Q: What does G0W0@ωB97X-D3(BJ)//ωB97X-D3(BJ) give for gaseous RuO3 (name: ruthenium trioxide) (remark: not checked against measurements)?
A: The ionization energy of occupied level 7, counted from the highest, degenerate levels grouped is 17.3 eV and the ionization energy of occupied level 8, counted from the highest, degenerate levels grouped is 30.1 eV.

Task: estimate the PBE0-D3(BJ)/SMD//B3LYP-D4 result for the aqueous oxidation of the Ga-P bond of Ga(OH)2(H2O)-PH2 (a cluster model of GaP) by H2O2 (6 further explicit waters, etchant at 1 mol/L, multistep oxidation) (remark: this method missed its lab check; includes the metal's uptake of water; the metal may hold too few waters).
Answer: Gibbs free energy of association of the separated reactants into the reactant complex at 25 °C -14.5 kJ/mol, G(TS1) − G(separated reactants) for Ga–O formation at 25 °C 41.6 kJ/mol, ΔG of the first intermediate (bond unbroken, new non-aqua ligand on the metal) vs. separated reactants at 25 °C -14.3 kJ/mol, ΔG‡(TS2, H transfer) measured from the separated reactants at 25 °C 46.8 kJ/mol, Gibbs free energy of the second intermediate (bond intact, new non-water ligand on the metal) relative to the separated reactants at 25 °C 10.6 kJ/mol and Gibbs free energy of TS3 relative to separated reactants, P-O formation with Ga-P and O-O cleavage and H transfer, at 25 °C 69.5 kJ/mol